DFT results

a single Bi adatom at a close-packed step of Pt(100); r²SCAN+rVV10 (remark: the program warned about an electronic state); first-neighbor distance to Pt at the foot of the step 2.74 angstrom; Bader charge at the foot of the step 0.82 e; Hirshfeld spin moment, absolute value, at the step's foot 0.00 μB